DFT results

Zr2AgGa (space group Fm-3m) was studied in r²SCAN, where its colour CIELAB (L*) equals 78, its colour CIELAB (a*) equals 0.00, its colour CIELAB (b*) equals 7 and its colour CIELAB (C*) equals 7.

W₄Pt₅Cu (space group P4/mmm) was studied in r²SCAN, where its colour CIELAB (L*) equals 81, its colour CIELAB (a*) equals 1, its colour CIELAB (b*) equals -1 and its colour CIELAB (C*) equals 2.